Simulation summary

Formula; System; Theory; Remark; Fraction of the relaxed anion's excess-electron orbital outside the occupied free-atom shells [%]; RMS radius of the excess-electron orbital in the relaxed anion [Å]
gaseous Ru(CO)2(N2); name: dicarbonyl(dinitrogen)ruthenium; ωB97M-V//ωB97X-D3(BJ); -; 12; 2.1
gaseous SnMe3(NC4H8); name: trimethyl(pyrrolidino)tin; ωB97M-V//ωB97X-D3(BJ); the ion is at best metastable; 8; 2.4
gaseous Ru(CO)(PF3); name: carbonyl(trifluorophosphine)ruthenium; ωB97M-V//ωB97X-D3(BJ); -; 7; 1.9
gaseous SnMe3(OH); name: hydroxotrimethyltin; ωB97M-V//ωB97X-D3(BJ); the ion is at best metastable; 8; 2.4
gaseous RhCp(CO)(PMe3); name: carbonyl(cyclopentadienyl)(trimethylphosphine)rhodium; ωB97M-V//ωB97X-D3(BJ); the ion is at best metastable; 6; 2.3
gaseous GaMe2(NiPr2); name: (diisopropylamido)dimethylgallium; ωB97M-V//ωB97X-D3(BJ); the ion is at best metastable; 12; 2.5